Computed values

Crystal  Symmetry  Functional  Result
Mg2NiRh  Fm-3m  r2SCAN  DOS at the Fermi level 0.43 per eV per atom
SrH2Br4  I-42d  r²SCAN+SOC  spin-orbit-induced spin splitting in the valence band 0.00 meV; conduction band spin-splitting energy 0.00 meV